Simulation summary

At the DFT (PBEsol) level, tetragonal Ti5Al11 (space group #99) (+3.6% uniaxial strain along [110]) shows a DOS within ~0.4 eV of EF of 0.493 states/eV per atom, an energy relative to the unstrained structure of 11.84 meV atom⁻¹ and an applied uniaxial stress (σ > 0 for tension) of 6.653 GPa.
According to MEAM (force field), orthorhombic MnFe3Co3 (space group #42) (+2.4% uniaxial strain along [010], other dimensions held) has an energy relative to the unstrained structure of 6.122 meV atom⁻¹ and an applied uniaxial stress (σ > 0 for tension) of 6.916 GPa.
At the DD-PBE0 level, orthorhombic Cl (space group #64) shows a theoretical VBM–CBM gap of 4.82 eV.
At the DFT (PBEsol) level, tetragonal Rh4NiPtZn6 (space group #139) shows a DOS within ~0.4 eV of EF of 0.608 states/eV per atom.
At the HISS level, Ni7PtSn8 (space group P-3m1) (-1.5% uniaxial strain along [1-100]) shows a DOS within ~0.4 eV of EF of 0.323 states/eV per atom, an energy relative to the unstrained structure of 1.359 meV atom⁻¹ and an applied uniaxial stress (σ > 0 for tension) of -1.689 GPa.
At the DFT (PBEsol) level, tetragonal PbCdSeTe (space group #115) shows an E_form of -0.28 eV per atom.
According to r²SCAN+D3(BJ), rhombohedral Ba4ZrTaRu2O12 (space group #166) (+0.5% biaxial strain in the (0001) plane) has a theoretical VBM–CBM gap of 0.00 eV.
At the hybrid DFT (HSE06) level, tetragonal BeAg2SnSe4 (space group #121) (+2% biaxial strain in the (001) plane) shows a theoretical direct band gap of 0.665 eV.
At the BEEF-vdW level, orthorhombic ZnGaSnBi3 (space group #44) shows an E_form of 0.06 eV per atom.
At the MACE-MPA-0 (machine-learned potential) level, HfZrGeO6 (space group I4mm) shows a lowest optical-branch frequency at the BZ center (negative for an imaginary mode) of -180.9 cm⁻¹.
According to HSEsol, tetragonal Lu2Cu2S5 (space group #84) (on the lattice of La2Cu2S5) has a DOS within ~0.4 eV of EF of 0.256 states/eV per atom.
According to MACE-MPA-0 (machine-learned potential), rhombohedral TaNb2Co8Al (space group #160) (+1% uniaxial strain along [0001], other dimensions held) has an energy relative to the unstrained structure of 1.189 meV atom⁻¹ and an applied uniaxial stress (σ > 0 for tension) of 3.000 GPa.
At the hybrid DFT (HSE06) level, triclinic MnFeAu4Pd3 (space group #2) (P-1 order with 100% unlike pairs) (remark: doubtful: it includes the strain energy of another functional's geometry) shows an energy difference ΔE with respect to the Cm ordered configuration of -0.385 meV atom⁻¹.
At the GW (G0W0@HSE06) level, triclinic Fe3AlInSi3 (space group #2) (+1% biaxial strain in the (001) plane) (remark: doubtful) shows a theoretical direct band gap of 1.146 eV.
At the DFT (r2SCAN) level, monoclinic W2Ir3Co3 (space group #6) shows a DOS within ~0.2 eV of EF of 0.415 states/eV per atom, a spin polarization ratio near the Fermi energy of 10.24 % and a maximum local spin moment of 1.364 Bohr magnetons.
At the PET-OMat-S (machine-learned potential) level, LiNbO3-type ZnTiO3 (space group #161) shows a second-order elastic constant C44 of 54.26 GPa, a Poisson's ratio (Hill) of 0.331, a vL (polycrystal) of 7.057 km/s, a S-wave velocity of the polycrystalline material of 3.545 km/s and a θD from elastic constants of 537.9 K.
According to HSE06+D3(BJ), TiSnS2Se2 (space group Cm) (-2.4% uniaxial strain along [010]) has a theoretical VBM–CBM gap of 0.00 eV.
According to hybrid DFT (HSE06), tetragonal Cu2HgTiS4 (space group #121) (+1.5% uniaxial strain along [100]) (remark: doubtful: two programs disagree under PBEsol) has a hole effective mass (harmonic mean over directions) of 0.907 m₀.
At the DFT (r2SCAN) level, hexagonal Y2SnC (space group #194) shows a DOS within ~0.2 eV of EF of 0.302 states/eV per atom, a VRH shear modulus G of 54.82 GPa, a Young's modulus E in the Hill approximation of 135.0 GPa, a second-order elastic constant C11 of 154.8 GPa, a second-order elastic constant C12 of 51.93 GPa and a second-order elastic constant C13 of 42.04 GPa.
At the r²SCAN+SOC level, B2 RhFe (on the lattice of RhGa) shows a DOS within ~0.2 eV of EF of 0.874 states/eV per atom, a maximum local spin moment of 3.389 Bohr magnetons and a maximum on-site orbital magnetic moment (absolute value) of 0.065 Bohr magnetons. Measurements on unstrained RhFe (CsCl type, Pm-3m) find an ordered moment of 3.2 μB (for Fe, ferromagnetic phase, above transition, neutron diffraction).
According to DFT (r2SCAN), monoclinic Pb2SnHgSe4 (space group #10) has an E_form of -0.45 eV per atom.
At the DFT (PBEsol) level, trigonal SiSn (space group #156) shows an atomic volume of 26.9 A^3/atom.
According to hybrid DFT (HSE06), monoclinic C4H7BrAtNS2 (space group #9) has a mean bond length between the At site and its 2 nearest neighbours of 2.736 Å.
According to DFT (r2SCAN), tetragonal Zr8Cu2AsP (space group #83) has an a of 6.522 Å, a cell length c of 10.84 Å, a ρ of 6.937 g cm⁻³, a mean nearest-neighbour distance of 2.757 Å, a minimum first-shell coordination distance d_min of Zr of 2.768 Å and a longest Zr–X distance (X = first-shell neighbor) of 3.530 Å.
According to DFT (r2SCAN), monoclinic MgZnO2 (space group #12) (-3% biaxial strain in the (001) plane) has an atomic volume of 9.1 A^3/atom.
At the DFT (LDA) level, orthorhombic MgGa2SnN4 (space group #25) (remark: doubtful: it includes the strain energy of another functional's geometry) shows an E_form of -0.59 eV per atom.
At the SevenNet-l3i5 (machine-learned potential) level, orthorhombic TiWO5 (space group #38) (-1% biaxial strain in the (010) plane) shows an atomic volume of 13.2 A^3/atom.
According to SevenNet-0 (machine-learned potential), tetragonal Sc6In2BN (space group #123) has a lowest optical-branch frequency at the BZ center (negative for an imaginary mode) of 54.92 cm⁻¹.
According to HSE12s, monoclinic CrSbS2 (space group #12) has an atomic volume of 20.9 A^3/atom.
According to DFT (PBEsol), NbRuCoTi (space group F-43m) (remark: not the ground state; without LO-TO splitting) has a maximum zone-center phonon frequency (no LO-TO splitting) of 243 cm⁻¹.
At the r²SCAN+D4 level, α-tetrathiafulvalene (C6H4S4) (space group P21/c) (+0.5% biaxial strain in the (001) plane) shows a hole effective mass (harmonic mean over directions) of 2.190 m₀, an energy relative to the unstrained structure of 0.045 meV atom⁻¹ and an avg. in-plane stress (+ = tension) of 0.103 GPa.
At the GW (G0W0@PBE) level, rutile GeO2 (+1% uniaxial strain along [100]) shows a theoretical direct band gap of 3.605 eV. Experiment gives unstrained GeO2 (rutile, P42/mnm) a band gap of 4.68 eV.